{"formula": "tetragonal Hf-Ag compound Hf₂Ag", "sg": "I4/mmm", "case": "(1 0 7) face", "xc": "DFT (r2SCAN)", "surface formation energy [J m⁻²]": 1.83}
{"formula": "monoclinic Y₂Zr₃Ge₄ (yttrium zirconium germanide)", "sg": "P2₁/c", "case": "(3 0 2̄) face", "xc": "r²SCAN+rVV10", "surface formation energy [J m⁻²]": 1.79}
{"formula": "rhombohedral Sr-Ag compound Sr₃Ag₂", "sg": "R3̄", "case": "(101̄0) face", "xc": "DFT (r2SCAN)", "surface formation energy [J m⁻²]": 0.50}
{"formula": "MgLu₂S₄ thiospinel", "case": "(2 1 0) face", "xc": "r²SCAN+rVV10", "surface formation energy [J m⁻²]": 1.00}
{"formula": "hexagonal Ti₂GaO (titanium gallium oxide)", "sg": "P6₃/mmc", "case": "(101̄2) face", "xc": "DFT-PBEsol", "surface formation energy [J m⁻²]": 1.68}
{"formula": "tetragonal Cu₂As (copper arsenide)", "sg": "P4/nmm", "case": "(1 1 1) face", "xc": "DFT (r2SCAN)", "surface formation energy [J m⁻²]": 0.81}
{"formula": "orthorhombic Ca-Au-Bi compound Ca₃Au₂Bi₂", "sg": "Immm", "case": "(1 1 0) face", "xc": "DFT (r2SCAN)", "surface formation energy [J m⁻²]": 0.44}
{"formula": "trigonal La₃Al₄Si₆ (lanthanum aluminum silicide)", "sg": "P3̄m1", "case": "(101̄5) face", "xc": "DFT (r2SCAN)", "surface formation energy [J m⁻²]": 0.91}
{"formula": "hexagonal Pd₇B₃ (palladium boride)", "sg": "P6₃mc", "case": "(213̄1) face", "xc": "DFT (r2SCAN)", "surface formation energy [J m⁻²]": 1.60}
{"formula": "orthorhombic Co₂Ge (cobalt germanide)", "sg": "Pnma", "case": "(2 1 0) face", "xc": "RPBE", "surface formation energy [J m⁻²]": 1.35}
{"formula": "orthorhombic Ta-Pd compound TaPd₂", "sg": "Immm", "case": "(0 1 3) face", "xc": "DFT (r2SCAN)", "surface formation energy [J m⁻²]": 2.25}
{"formula": "triclinic Mn-Fe-Rh compound Mn₃Fe₉Rh", "sg": "P1", "case": "(1 2 2̄) face", "xc": "DFT (r2SCAN)", "surface formation energy [J m⁻²]": 2.13}
{"formula": "monoclinic SnZnCu₂Te₂Se₂", "sg": "C2", "case": "(0 2 1) face", "xc": "r²SCAN+rVV10", "surface formation energy [J m⁻²]": 0.51}
{"formula": "Pd2Te", "sg": "Pnma", "case": "(001) surface", "xc": "DFT (r2SCAN)", "surface formation energy [J m⁻²]": 0.54}
{"formula": "ZrSn2Se4", "sg": "Pbam", "case": "(210) surface", "xc": "r²SCAN+rVV10", "surface formation energy [J m⁻²]": 0.21}
{"formula": "cubic Y-Rh-Ag compound Y₄RhAg", "sg": "F4̄3m", "case": "(1 1 0) face", "xc": "r²SCAN+rVV10", "surface formation energy [J m⁻²]": 1.34}